At the RPBE//rev-vdW-DF2 level, the surface reaction *HCl → *Cl + *H on the Ir(111) surface already carrying 6.8 chlorine atoms per nm² (1.03 nm² cell) (remark: it binds differently on the clean surface) shows a ΔΔE_TS (covered − clean, each vs. gas phase) of 0.17 eV.
At the HSE06 level, silver on a lattice site (AgSi) in silicon (Si) (charge 0, spin 1/2, about Cs symmetry, nucleus: Si with 4 Si at 2.34 to 2.36 Å, 6.73 Å from the atom with the most spin, mean of 3 alike) (remark: not the lowest state that a search found; not HSE06's ground state; may be spin-contaminated; sensitive to the k-mesh) shows a Voronoi atomic spin population ρ of -0.028 electrons, a s-orbital spin population in the atom's PAW sphere of -0.002 electrons, a spin-up minus spin-down p occupation in the atom's PAW sphere of -0.011 electrons and a d-projected spin magnetization within the atom's PAW sphere of -0.001 electrons.
According to scalar-relativistic r2SCAN, the Cr + Rb system (two neutral atoms in free space) (lowest electronic state found, relative to the separate atoms) (remark: not checked against measurements) has an interatomic potential energy U(r) at r = 2 Å of 2.679 eV, an interatomic potential energy U(r) at r = 2.2 Å of 1.303 eV, an interatomic potential energy U(r) at r = 2.4 Å of 0.530 eV, an interatomic potential energy U(r) at r = 2.6 Å of 0.065 eV and an interatomic potential energy U(r) at r = 2.8 Å of -0.218 eV.
According to RPBE//r2SCAN+rVV10, the reaction Ge2H5* → GeH2* + GeH3* (decomposition of an adsorbed fragment; the group's GeH3 moves to a surface Ge atom that is three or more bonds from its site, and its Ge atom bonds to a surface Ge atom that is bonded to its site) at the two atoms of one dimer (Ge-Ge2H5 and Ge-H) on otherwise adsorbate-free Si(001)-(2×1) capped by one monolayer of Ge (2.36 nm² cell) (remark: r2SCAN+rVV10 missed its lab check on barriers; a lower path may exist; other bonds change too) has a ΔE‡ of 2.14 eV and a reverse activation barrier with an intermediate as starting state of 2.55 eV.
According to r2SCAN, a rhodium-site vacancy (VRh) in Rh2Si in No. 62 (remark: not checked against measurements) has a migration volume along c of 2.5 Å^3, a ν* (Vineyard), ∥ c of 18 THz and an absolute value of the imaginary vibrational frequency at the transition state for the jump along the c axis of 3.4 THz.
According to HSE06, a regular Si-O bond near the interface of nitrided SiO2 on 4H-SiC(11-20) (0.7 Å into the amorphous SiO2 from interface 1, total charge 0, reaction: Si-O + H2 → Si-H + H-O) (remark: one path at one site in one model; not checked against measurements) has an energy change from the isolated neutral site and gaseous H2 to the initial state of 0.30 eV, an apparent reaction barrier measured from the isolated neutral site and gaseous H2 of 2.71 eV and a ΔEFS vs. neutral site + H2(g) of 2.11 eV.
At the r2SCAN ΔSCF on r2SCAN+rVV10 geometries level, a surface Al atom (bonded to 3 O, and to Br of the adsorbate; 0.4 Å above the adsorbate-free surface's top heavy atom; one of 3 alike) beside reacted SiBr4 (split into Br3Si (on Al and O) and Br (on Al)) on Al2O3(0001) (α phase, clean surface) (coverage 0.73 per nm²) (remark: its lab check passed, but had no case like this; other products may be lower) shows an Al 2p3/2 BE shift from the substrate signal of 0.52 eV, an initial-state part of BE(Al 2p3/2) − BE(substrate Al 2p3/2) of 0.36 eV and a screening component of the substrate-referenced aluminum 2p3/2 binding-energy shift of 0.16 eV.
According to scalar-relativistic r2SCAN, an isolated pair of neutral N and W atoms (lowest electronic state found) has an energy of the highest occupied orbital at an internuclear distance of 1.1 Å of -4.43 eV, an energy of the highest occupied orbital at an internuclear distance of 1.2 Å of -4.44 eV, an energy of the highest occupied orbital at an internuclear distance of 1.3 Å of -4.56 eV, an energy of the highest occupied orbital at an internuclear distance of 1.4 Å of -4.73 eV and an energy of the highest occupied orbital at an internuclear distance of 1.5 Å of -4.93 eV.
At the r2SCAN level, missing O atom with F added, near the boundary of amorphous Al2O3 on amorphous InGaZn4O7 (1.9 Å into the amorphous Al2O3 from interface 1) (remark: one site in one model; a lower structure may be missing; not checked against measurements) shows an Eb(F) referenced to F interstitial 3.7 Å inside a-Al2O3, bound > 0, EF = EV of a-InGaZn4O7 of 1.53 eV, a F binding energy relative to interstitial F 3.7 Å into a-Al2O3, positive if bound, EF at midgap of a-InGaZn4O7 of 1.53 eV and a F dissociation energy to interstitial F 3.7 Å into a-Al2O3, EF at the CBM of a-InGaZn4O7 of 1.53 eV.
According to r2SCAN+rVV10 with PBEsol's Born charges and ε∞, anatase TiO2 with 1 Pb for Ti and 1 O vacancy in 8 formula units (lowest arrangement found, stress-free, space group Cm, the ideal anatase cell's axes a ≤ b, single domain at 0 K and fixed strain) (remark: this method missed its lab check; the anatase cell is partly reconstructed; the cell is polar, so this may be a frozen ferroelectric's response) has an εr along a between E = −1 and +1 MV/cm of 39.8, an electric-field-induced polarisation in the a direction at 1 MV/cm of 3.43 μC/cm2 and a dielectric energy density under a field of 1 MV/cm applied along a of 1.69 J/cm³.
At the ωB97M-V without VV10//ωB97X-D3(BJ) level, gaseous WOCl4(SMe2) (name: tetrachloro(dimethyl sulfide)oxotungsten) shows an electric dipole moment of 4.51 D.
At the RPBE//rev-vdW-DF2 level, CHC* → CH* + C* on Co/Si-terminated CoSi2(110) (remark: not checked against measurements) shows a ΔEr (each adsorbed species calculated separately) of 0.08 eV.
At the rev-vdW-DF2 level, CH2CHC adsorbed on Al3Sc(111) exposing both Al and Sc atoms shows a Bader net charge Q_ads of -2.13 e, a Δφ on adsorption at 1.16 nm² per adsorbate of -0.15 eV and a highest harmonic vibrational frequency of the adsorbate of 3010 cm⁻¹.
At the transition-state theory on r2SCAN+rVV10 level, the reaction HfCp2Cl2 → C10H9Cl2Hf* + H* (by C-H scission; HfCp2Cl2 = dichlorobis(cyclopentadienyl)hafnium) at a full inhibitor layer of (dimethylamino)trimethylsilane (bound by SiMe3(NMe2) → SiC5H14N* + ½ H2; 2.0 per nm²) on clean (110) surface of tungsten (1.48 nm² cell, gas at 10 Pa) (remark: not checked against measurements; from a constrained structure, not a true saddle; the inhibitors move aside, over an unknown barrier; the top may be a constrained point on the way into the layer; with estimated vibrations) shows a common logarithm of the net per-site reaction rate in s⁻¹ at 150 °C, competition from other reactions ignored of -3.2, a common logarithm of the net per-site reaction rate in s⁻¹ at 250 °C, competition from other reactions ignored of -3.0 and a common logarithm of the net per-site reaction rate in s⁻¹ at 350 °C, competition from other reactions ignored of -2.8.
At the a collision-limit estimate on ωB97M(2)//PBE0-D3(BJ) level, the gas-phase reaction InH2(OSiMe3) → InH2 + OSiMe3 (remark: not checked against measurements) shows a common logarithm of an upper bound on the high-pressure-limit rate constant in s⁻¹ at 200 °C of -27.0, a common logarithm of an upper bound on the high-pressure-limit rate constant in s⁻¹ at 300 °C of -19.1 and a common logarithm of an upper bound on the high-pressure-limit rate constant in s⁻¹ at 400 °C of -13.5.
According to r2SCAN+rVV10 on rev-vdW-DF2 geometries, an ordered monolayer of the thiol C4H10S (R-SH → RS* + ½ H2, R = butyl) on bare (100) surface of TiN (3.74 molecules per nm², 1 per cell) (remark: this kind of calculation missed its lab check; such changes were mostly too negative) has a coating-induced work function change of 1.05 eV.
At the r2SCAN+rVV10//rev-vdW-DF2 level, the reaction CHNH* → HCN* + H* on Si-terminated TaSi2(10-12) (remark: not checked against measurements) shows a ΔEr (each adsorbed species calculated separately) of -0.09 eV.
At the r2SCAN with semicore states level, an O atom (bonded to 4 In at 2.12 to 2.35 Å) in amorphous In-Ga oxide (In:Ga = 3:1) (defect-free, quenched sample 1) (remark: such values missed their lab check; a learned potential made the glass; the sign means little, as η is near 1) shows a ¹⁷O quadrupolar coupling constant C_Q of 1.86 MHz.
At the PBEsol on rescaled r2SCAN geometries level, a free-standing [110] nanowire (d = 0.62 nm) of copper dialuminide (CuAl2) in No. 140 (18 atoms per repeat, as Al12Cu6) (remark: run without spin, though it may be magnetic) shows a DOS at EF of 0.645 states/(eV atom).
According to optB88-vdW//rev-vdW-DF2, CH3C* → CH3* + C* on Al-terminated γ-TiAl(110) (remark: the same calculation in rev-vdW-DF2 missed its lab check) has an activation barrier relative to the adsorbed reactant of 1.30 eV.
According to r2SCAN, InAs (F-43m) with Bi on 3.12% of the As sites (5.6×10²⁰ cm⁻³) (periodic array of neutral dopants, at the undoped r2SCAN+rVV10 lattice, no spin-orbit coupling) (remark: not checked against measurements) has a conduction band velocity renormalization v/v_undoped at the nominal Fermi level for one electron per dopant (corrected for Brillouin-zone folding) of 1.01, a conduction-band spectral weight after unfolding, at the energy one electron per impurity atom would reach of 96 %, a site-projected CB weight on Bi (at the filling level for 1 electron/dopant) of 1.1 % and a projected weight of the undoped conduction band on the atom to be replaced, at the level one electron per dopant would reach of 1.1 %.
At the r2SCAN-D4/SMD//B3LYP-D4 level, the aqueous reaction HF + SiH2Br(SiH3) → HBr + SiH2F(SiH3) (undissociated molecules at 1 mol/L in pure water, no explicit solvent) (remark: checked against only a few measurements; the continuum hydrates HF too weakly) shows a G(products) − G(reactants) at 25 °C of -21.5 kJ/mol.
According to TASK on r2SCAN+rVV10 geometries, tetragonal (P4mm) PbTiO3(001) sandwiched between RuO2-terminated SrRuO3(001) electrodes under short-circuit conditions (9 cation planes thick, ending in PbO, cubic perovskite SrRuO3 strained to fit the film, abrupt single-domain model) (remark: the same calculation in HSE06 missed its lab check; the film is so thin that its interfaces distort its middle) has a φBn at the interface where P points from the electrode into the film of 1.15 eV, an n-type SBH (polarization into the interface) of 0.48 eV, a p-type SBH (polarization away from the interface) of 1.24 eV and a Φp (P pointing toward the interface) of 1.92 eV.
According to r2SCAN on PBEsol geometries, randomly placed Al atoms on Re sites in Re2Al in I4/mmm (6.2 per 100 lattice sites, or 9% of the Re sites) has an approximate Al share of the projected DOS at the Fermi level of 2 % and an approximate Re share of the projected DOS at the Fermi level of 98 %.